Simulation summary

monoclinic HfTi2Nb3C3N3 (Cm, no. 8) by DFT (PBEsol) (remark: doubtful: the cell and its end members may not have kept one structure) -> energy of mixing ΔE_mix (reference states: HfTi2Nb3N6 and HfTi2Nb3C6, both in space group C2/m) -50.71 meV atom⁻¹